Computed values

With rev-vdW-DF2, we obtain for As on B's site in free-standing monolayer h-BN (remark: depends on the cell's size; not checked against measurements) a formation energy when neutral (from solid As and α-B) of 3.98 eV.

Calculations on Si substituting for Ga in free-standing monolayer GaS with hybrid DFT (HSE06) (remark: not checked against measurements) yield a formation energy when neutral (from diamond-structure Si and solid Ga) of 2.12 eV.

Calculations on substitutional defect In_W in an unsupported 2H-WS₂ sheet one monolayer thick with r²SCAN+rVV10 (remark: not checked against measurements) yield a formation energy when neutral (from solid In and bcc W) of 5.04 eV.

Calculations on substitutional defect Bi_Se in an unsupported 2H-WSe₂ sheet one monolayer thick with rev-vdW-DF2 (remark: not checked against measurements) yield a formation energy when neutral (from solid Bi and solid Se) of 2.44 eV.

Calculations on substitutional defect Sb_Mo in an unsupported 2H-MoSe₂ sheet one monolayer thick with rev-vdW-DF2 (remark: a lower bound, as the guest's own compounds aren't counted; not checked against measurements) yield a formation energy when neutral (Mo-rich, with Sb from solid Sb) of 4.65 eV and a formation energy when neutral (Se-rich, with Sb from solid Sb) of 2.80 eV.

With rev-vdW-DF2, we obtain for O_S defect in a free-standing 1T-ZrS₂ monolayer (remark: a lower bound, as the guest's own compounds aren't counted; not checked against measurements) a formation energy when neutral (Zr-rich, with O from O2 gas) of -4.87 eV and a formation energy when neutral (S-rich, with O from O2 gas) of -2.52 eV.

Calculations on Cl on S's site in free-standing monolayer WSSe (Janus 2H) with r²SCAN+rVV10 (remark: not checked against measurements) yield a formation energy when neutral (from Cl2 gas and α-S) of 1.47 eV.

Calculations on Nb on Mo's site beside O on S's site in free-standing monolayer 2H-MoS2 with hybrid DFT (HSE06) (remark: not checked against measurements) yield a formation energy when neutral (from bcc Nb, O2 gas, bcc Mo and α-S) of -1.69 eV.

Calculations on V_Se–V_Se (adjacent, same plane) in free-standing 1T-HfSe₂ monolayer with r²SCAN+rVV10 (remark: depends on the cell's size; not checked against measurements) yield a formation energy when neutral (from solid Se) of 7.10 eV, a formation energy when neutral (Hf-rich) of 2.70 eV and a formation energy when neutral (Se-rich) of 7.10 eV.

Calculations on Be_Sn defect in a free-standing 1T-SnS₂ monolayer with r²SCAN+rVV10 (remark: not checked against measurements) yield a formation energy when neutral (from hcp Be and α-Sn) of 1.21 eV.

With hybrid DFT (HSE06), we obtain for Se_i (within the layer) in free-standing monolayer MoSSe (Janus 2H) (remark: the same atoms are lower as another defect; not checked against measurements) a formation energy when neutral (from solid Se) of 6.42 eV.

With r²SCAN+rVV10, we obtain for monolayer penta-PdSe₂ (free-standing) containing Co_Pd (remark: not checked against measurements) a formation energy when neutral (from hcp Co and fcc Pd) of 0.59 eV.

Calculations on Si_Hf defect in a free-standing 1T-HfS₂ monolayer with r²SCAN+rVV10 (remark: not checked against measurements) yield a formation energy when neutral (from diamond-structure Si and hcp Hf) of 4.32 eV.

With rev-vdW-DF2, we obtain for Ge on In's site beside a vacancy of Se in free-standing monolayer InSe (remark: not checked against measurements) a formation energy when neutral (from diamond-structure Ge, solid In and solid Se) of 2.83 eV.

With hybrid DFT (HSE06), we obtain for C_Se defect in a free-standing 1T-SnSe₂ monolayer (remark: depends on the cell's size; the same atoms are lower as another defect; not checked against measurements) a formation energy when neutral (from graphite and solid Se) of 4.60 eV.

With hybrid DFT (HSE06), we obtain for Ag_Pt defect in a free-standing 1T-PtSe₂ monolayer (remark: a hybrid suits the metal reservoir poorly; not checked against measurements) a formation energy when neutral (from fcc Ag and fcc Pt) of 3.04 eV.

Calculations on titanium ad-atom on a free-standing GaSe sheet one layer thick with rev-vdW-DF2 (remark: the same atoms are lower as another defect; not checked against measurements) yield a formation energy when neutral (from hcp Ti) of 1.95 eV.

Calculations on the Cu adatom defect in free-standing monolayer MoTe₂ (2H phase) with hybrid DFT (HSE06) (remark: the same atoms are lower as another defect; not checked against measurements) yield a formation energy when neutral (from fcc Cu) of 2.03 eV.

With hybrid DFT (HSE06), we obtain for substitutional defect Zr_W in an unsupported 2H-WTe₂ sheet one monolayer thick (remark: not checked against measurements) a formation energy when neutral (from hcp Zr and bcc W) of -1.61 eV.

With r²SCAN+rVV10, we obtain for an adsorbed chlorine atom on a freestanding β-Sb monolayer (remark: not checked against measurements) a formation energy when neutral (from Cl2 gas) of -0.71 eV.

Calculations on a vacancy of As beside a vacancy of As in free-standing monolayer arsenene (buckled honeycomb) with rev-vdW-DF2 (remark: depends on the cell's size; not checked against measurements) yield a formation energy when neutral (from solid As) of 1.94 eV and a formation energy when neutral (with As from the monolayer itself) of 2.19 eV.

Calculations on Sn substituting for Si in free-standing monolayer MoSi₂N₄ with hybrid DFT (HSE06) (remark: not checked against measurements) yield a formation energy when neutral (from α-Sn and diamond-structure Si) of 4.44 eV.

Calculations on Te on P's site in free-standing monolayer phosphorene with rev-vdW-DF2 (remark: not checked against measurements) yield a formation energy when neutral (from solid Te and black P) of 1.22 eV and a formation energy when neutral (with P from the monolayer itself and the rest from the elements) of 1.32 eV.

Calculations on Ge substituting for Sn in free-standing monolayer SnO with rev-vdW-DF2 (remark: a lower bound, as the guest's own compounds aren't counted; not checked against measurements) yield a formation energy when neutral (Sn-rich, with Ge from diamond-structure Ge) of 0.38 eV and a formation energy when neutral (O-rich, with Ge from diamond-structure Ge) of -2.25 eV.